First-principles data

Compound	Space group	Method	Formation energy from the elements [eV atom⁻¹]
ordered PdPtSi0.5Ge0.5	Imma	r2SCAN meta-GGA	-0.56